r2SCAN+rVV10 gives antipolar orthorhombic Hf₀.₅Zr₀.₅O₂ (space group Pbca) in which aluminum and cerium substitute for 6.25% and 3.12% of the cations, respectively, and 1.56% of the oxygen sites are left empty to compensate (zero stress, one Zr₁₅Hf₁₄Al₂CeO₆₃ special quasirandom structure (SQS)) a cell volume per cation of 33.03 Å³.

r2SCAN+rVV10 gives wurtzite-type Al₀.₆₇Sc₀.₃₃N with gadolinium substituted on 12.5% of the cation sites (zero stress, one Al₂₆Sc₁₆Gd₆N₄₈ SQS supercell, coherent switching path through the planar layered-hexagonal structure) (remark: 4f levels left out) a volume per cation site at the transition state of 23.85 Å³, a c/a at the transition state of 1.267 and a calculated electronic band gap (at the transition state) of 1.38 eV.

r2SCAN+rVV10 gives antipolar orthorhombic (Pbca) Hf0.5Zr0.5O2 with Ga on 6.25% of the cation sites and compensating vacancies on 1.56% of the O sites (clamped to the polar phase's (001) plane at +1% biaxial strain, in its own lowest orientation, one quasi-random Hf15Zr15Ga2O63 cell) a cell volume per cation of 33.38 Å³ and a mean of the two in-plane normal stresses (positive in tension) of 3.5 GPa.

r2SCAN+rVV10 predicts that Gd-doped zinc-blende Al₀.₆₇Sc₀.₃₃N (2.08% of cations replaced) (zero stress, one Al₃₁Sc₁₆GdN₄₈ special quasirandom structure (SQS)) has a cell volume per cation of 23.55 Å³.

r2SCAN+rVV10 predicts that wurtzite-type ZnO with magnesium substituted on 66.7% of the cation sites ((0001)-oriented film at 0% biaxial strain, single Mg₃₂Zn₁₆O₄₈ special quasirandom structure) has a cell volume per cation of 23.44 Å³, an axial ratio c/a of 1.566, a ū (cell-averaged internal parameter) of 0.3880 and a mean of the two in-plane normal stresses (positive in tension) of 0.0 GPa.

r2SCAN+rVV10 predicts that wurtzite Al0.75Sc0.25N with Ti on 12.5% of the cation sites and compensating vacancies on 4.17% of the cation sites (stress-free, one quasi-random Al28Sc12Ti6N48 cell) has a cell volume per cation of 22.51 Å³, an axial ratio c/a of 1.448 and a ū (cell-averaged internal parameter) of 0.4192.

r2SCAN+rVV10 gives Zn and Mo co-doped wurtzite AlN (12.5% and 4.17% of cation sites, respectively) (zero stress, one Al₄₀Zn₆Mo₂N₄₈ SQS supercell, best unconstrained minimum-energy path found for switching 48 f.u.) a volume per cation site at the transition state of 21.90 Å³, a c/a at the transition state of 1.622 and a calculated electronic band gap (at the transition state) of 0.70 eV.

r2SCAN+rVV10 gives Pca2₁ HfO₂ ((001) thin film, -1% biaxial misfit strain, collective polarization reversal with O²⁻ moving across the cation layers, via space group Pbcm) a volume per cation site at the transition state of 32.00 Å³ and a calculated electronic band gap (at the transition state) of 4.87 eV.